CaSn2Sb (P4/mmm), -1.5% biaxial strain in the (001) plane by DFT (PBEsol) (remark: without LO-TO splitting) => highest zone-center phonon 191 cm-1
ordered WS$_{0.75}$Se$_{1.25}$ (No. 156), biaxial ε$_∥$ = +1.2%, (0001) plane by rVV10 (remark: without LO-TO splitting) => highest zone-center phonon 389 cm-1
ordered Sc$_{0.5}$Al$_{0.5}$N (No. 141), at a pressure of 4 GPa by DFT (PBEsol) (remark: without LO-TO splitting) => highest zone-center phonon 645 cm-1
Be$_2$Zn$_3$Se$_5$ (No. 160) by r2SCAN meta-GGA (remark: without LO-TO splitting) => highest zone-center phonon 546 cm-1
L12 TaRh3 (Pm-3m) by PET-OMat-S (machine-learned potential) (remark: without LO-TO splitting) => highest zone-center phonon 219 cm-1
RhIn$_2$ (No. 36) by r2SCAN meta-GGA (remark: without LO-TO splitting) => highest zone-center phonon 222 cm-1
PdNiO2 (R-3m) by WC (remark: without LO-TO splitting) => highest zone-center phonon 633 cm-1
monoclinic indium digermanate by DFT (PBEsol) (remark: without LO-TO splitting) => highest zone-center phonon 979 cm-1
Pb3C2Ge (Imm2) by r2SCAN meta-GGA (remark: without LO-TO splitting) => highest zone-center phonon 478 cm-1
ZnAlBO4 (I-4) by DFT (PBEsol) (remark: without LO-TO splitting) => highest zone-center phonon 935 cm-1
MgCu$_2$SiSe$_3$Te (No. 8) by SevenNet-l3i5 (machine-learned potential) (remark: without LO-TO splitting) => highest zone-center phonon 384 cm-1
ordered Ba$_{0.5}$Sr$_{0.5}$SnSe$_2$ (No. 10) by PET-OMat-S (machine-learned potential) (remark: without LO-TO splitting) => highest zone-center phonon 143 cm-1
YAlF6 (Fm-3m) by BLYP (remark: without LO-TO splitting) => highest zone-center phonon 623 cm-1
MgPb$_3$SnS$_5$ (No. 160), uniaxial strain ∥ [0001]: -2.4% by r2SCAN meta-GGA (remark: without LO-TO splitting) => highest zone-center phonon 281 cm-1
Al$_2$Ge$_4$O$_{11}$ (No. 2) by rVV10 (remark: without LO-TO splitting) => highest zone-center phonon 1024 cm-1
chlorine azide (No. 36) by PET-OMAD-S+D3(BJ) (machine-learned potential) (remark: doubtful: it relaxed to a cell whose proportions differ from the given one's by over 8%; without LO-TO splitting) => highest zone-center phonon 2193 cm-1
Ba$_2$SrAg (No. 99) by HSE06 hybrid DFT (remark: without LO-TO splitting) => highest zone-center phonon 98 cm-1
Mo$_3$S$_3$Se$_2$Te (No. 8), biaxial ε$_∥$ = -0.75%, (001) plane by MACE-MPA-0+D3(BJ) (machine-learned potential) (remark: without LO-TO splitting) => highest zone-center phonon 424 cm-1
Cs$_2$OsO$_2$F$_4$ (No. 12) by SevenNet-l3i5 (machine-learned potential) (remark: without LO-TO splitting) => highest zone-center phonon 894 cm-1
Ruddlesden–Popper caesium tetrachlorocadmate (No. 139) by DFT (PBEsol) (remark: without LO-TO splitting) => highest zone-center phonon 235 cm-1
L10 NiFe (P4/mmm), +1.5% biaxial strain in the (110) plane by HSE06 hybrid DFT (remark: doubtful: it relaxed to a cell whose proportions differ from the given one's by over 8%; without LO-TO splitting) => highest zone-center phonon 249 cm-1
germanium ditelluride (No. 60), +4.5% [100]/[001] shear strain by DFT (PBEsol) (remark: without LO-TO splitting) => highest zone-center phonon 154 cm-1
TlSbBr$_6$ (No. 12) by PET-MAD-S 1.6 (machine-learned potential) (remark: doubtful: it relaxed to a cell whose proportions differ from the given one's by over 8%; without LO-TO splitting) => highest zone-center phonon 246 cm-1
MgYAlSn$_2$ (No. 156) by HSE06 hybrid DFT (remark: without LO-TO splitting) => highest zone-center phonon 258 cm-1